Simulation summary

When the sublimation 1/2 In2(C2H6NO)2(Et)4(s) → InC6H16NO(g) (C2H6NO has SMILES NCC[O-]) (hypothetical molecular crystal built by substitution into the Al analogue's structure, P21/c, 2 f.u. per primitive cell) is calculated with rev-vdW-DF2 (remark: this method missed its lab check on differences between like compounds; this functional's sublimation energies depend on the pseudopotentials), the static energy of sublimation ΔE_sub, phonons and molecular vibrations excluded is 132.5 kJ/mol and the ΔH_sub(298 K) is 128.4 kJ/mol.
When the band of the skeletal bend at C bonded to three C and Ru (mixed with the symmetric Ru-C stretch of C bonded to three C and Ru; C-C stretch of CH3 bonded to C; the 2nd highest in wavenumber of 4 such; one mode per cell) at the reacting site after the step O-H* + Ru(EtCp)(dmpd) → O-Ru(dmpd)* + EtCpH (dmpd = 2,4-dimethylpentadienyl) on (101) surface of α-cristobalite SiO2 with 4.9 Q³ silanols/nm² (simulation cell of 1.6 nm²) is calculated with DFT (PBEsol) (remark: not checked against measurements; the product may have lower forms; rough, from few k-points), the sum of the two in-plane components of the infrared intensity per cell is 0.7 km/mol.
We ran CCSD(T)//ωB97X-D3(BJ) on Sn(CH3)3F + HF → Sn(CH3)2F2 + CH4 (gas-phase protonolysis) (remark: the same calculation in ωB97M-V missed its lab check on activation energies; its basis overbinds saddles with such heavy atoms, so the barrier is probably too low) and found that its activation enthalpy at 298 K relative to the separated reactants on the singlet surface is 79.1 kJ/mol.
When cleavage on the (100) plane of HfO2 (space group P42/nmc) (tetragonal structure, cut between atomic planes 1.79 Å apart, with Hf and O outermost on both sides) is calculated with PBEsol on rescaled r2SCAN geometries (remark: not checked against measurements), the sum of the unrelaxed surface energies of the two cleavage faces (γ_1 + γ_2) is 4.71 J m⁻² and the ideal cleavage strength (rigid separation, estimated at the opening where the r2SCAN stress peaks) is 35.2 GPa.
We ran ωB97M-V/C-PCM//B3LYP-D4 on the aqueous cleavage of the Sn-O bond of Sn(OH)3-OIn(OH)2(H2O) (a cluster model of an oxide of In, Ga, Zn or Sn, such as IGZO or ITO) by HF with H3O⁺ (explicit solvation by 3 extra waters, 1 molar etchant in preassociated form, bond from metal to entering group formed first) (remark: this method missed its lab check; the change with temperature is unreliable; the metal has fewer neighbors than in many solids, so may react far more easily than its film; the metal may hold too few waters; ωB97M-V's barriers on metals are below measured ones; forms with a further bridge, which can be much lower, were left out) and found that its per-bond log10 TST rate (rate in s⁻¹) for 1 M preassociated etchant at T = 80 °C is 5.1.
We ran rev-vdW-DF2 on the reaction Si2Cl6* → SiCl2SiCl3* + Cl* on Co/Si-terminated CoSi(100) precovered with 1.9 (EtCp) per nm² (1.56 nm² cell) and found that its TS Si···Cl distance (bond cleavage) is 2.87 Å, its absolute value of the transition-state imaginary frequency, frozen slab is 54 1/cm, its net charge on the adsorbate at the saddle point (Bader partitioning) is -0.82 e and its change in forward activation energy on including zero-point energy is -0.01 eV.
We ran r2SCAN on HSE06 geometries on a Ca_Ga-Be_Ga pair in monoclinic gallium oxide (charge -1, spin 1/2, on the Ga site with 4 O at a mean 1.84 Å and the Ga site with 6 O at a mean 2.00 Å, about C1 symmetry, nucleus: Ga with 6 O at 1.92 to 2.06 Å, 2.06 Å from the atom with the most spin) (remark: the isotropic part lacks core polarization; in a test radical the isotropic part was over 25% off the all-electron value) and found that its A_iso(⁶⁹Ga) is -48.2 MHz and its dipolar hyperfine coupling T(⁶⁹Ga) (A∥ = A_iso + 2T) is 0.45 MHz.
When a La_Al-C_O pair in alpha-alumina (charge 0, atom: Al with 4 O at 1.76 to 2.19 Å and 1 C at 1.91 Å, 1.9 Å from the defect) is calculated with HSE06 ΔSCF on r2SCAN geometries (remark: such values missed their lab check, which had only other elements), the Al 2p core-level shift relative to the perfect crystal is -0.81 eV.
We ran r2SCAN on HSE06 geometries on In on Ga's site next to a vacancy of Ga in wurtzite GaN (space group P63mc) (charge -1, spin 1, about Cs symmetry, nucleus: N with 3 Ga at 1.92 to 1.93 Å, with the most spin, mean of 2 alike) (remark: in a test radical the isotropic part was over 25% off the all-electron value) and found that its a_iso(¹⁴N) is 30.1 MHz and its axial part b of the ¹⁴N hyperfine interaction (A∥ = a_iso + 2b) is 18.0 MHz.
When an O atom (bonded to 1 O at 1.46 Å, 1 Zn at 2.02 Å and 1 In at 2.17 Å; bonded to the added O; 0.6 Å into the amorphous InGaZn4O7 from the interface) at interstitial O (charge 0; 0.3 Å into the amorphous Al2O3 from the interface) in a stack of a-Al2O3 on a-InGaZn4O7 is calculated with r2SCAN ΔSCF on HSE06 geometries (remark: atoms' shifts narrowly missed their lab check; one small model of the interface; a final state kept from drawing electrons into an empty level), the O 1s XPS peak shift toward higher binding energy from the average position inside the amorphous InGaZn4O7 before the defect is introduced is 2.30 eV.
We ran rev-vdW-DF2 on solid La(C9H19N2)(C5Me5)2 (C9H19N2 has SMILES CCC(=NC(C)C)[N-]C(C)C) (molecular crystal, space group P21/c, 4 formula units per primitive cell, hypothetical packing copied from the Y analogue) and found that its ρ_calc is 1.321 g/cc and its length of the unique-axis lattice vector is 26.216 Å.
We ran harmonic transition-state theory on optB88-vdW//rev-vdW-DF2 on the reaction ScI3* + SiCl3* → ScI2* + SiCl3I* on Sc/Si-terminated ScSi(010) (axes c < a < b) (remark: the same calculation in rev-vdW-DF2 missed its lab check on barriers; close to its periodic image, so may depend on the cell's size; only an estimate, as no saddle converged; a reactant or product has no intact minimum; further bonds break past the saddle) and found that its lg(k_f/s⁻¹) at 200 °C, site-normalised, unit coverages is 5.9, its lg(k_f/s⁻¹) at 300 °C, site-normalised, unit coverages is 7.1 and its lg(k_f/s⁻¹) at 400 °C, site-normalised, unit coverages is 7.9.